Calculated properties

Compound, Symmetry, Method, Result
Ni2MnTi3(PO4)6, R3, HSE06 hybrid DFT, largest magnitude of the magnetisation integrated over one Mn-centred atomic sphere 4.14 Bohr magnetons; largest magnitude of the magnetisation integrated over one Ni-centred atomic sphere 1.78 Bohr magnetons
Y3Co2Pt, P4/mmm, r2SCAN meta-GGA, "lightness in the CIE L*a*b* color space 76; CIELAB a* (+ red, − green) 1; b* 3; chroma in the CIE L*a*b* colour space 3"
IrO3, P6322, r2SCAN meta-GGA, real part of the dielectric constant at a wavelength of 633 nm -4.9; dielectric loss factor ε″ at 633 nm wavelength 12
La6Bi2SbTe3, #12, r2SCAN+rVV10, La 5d partial density of states at the Fermi level per eV per La atom 0.64; La 4f partial density of states at the Fermi level per eV per La atom 0.13; Bi 6s partial density of states at the Fermi level per eV per Bi atom 0.002; Bi 6p partial density of states at the Fermi level per eV per Bi atom 0.090; Sb 5s partial density of states at the Fermi level per eV per Sb atom 0.002; Sb 5p partial density of states at the Fermi level per eV per Sb atom 0.070